Formula  Method  z(Ag) − z(top atoms of clean surface) [Å]  Ag off-centering distance [Å]  Minimum Ag–Ni interatomic distance [Å]  Atoms-in-molecules (AIM) charge of silver [e]  net change in the slab magnetic moment [Bohr magnetons]  Largest atomic displacement in the host lattice [Å]
Ag substituting for one Ni atom 2.0 Å beneath the (111) surface of ferromagnetic Ni  rev-vdW-DF2  -1.94  0.06  2.52  -0.13  -1.0  0.16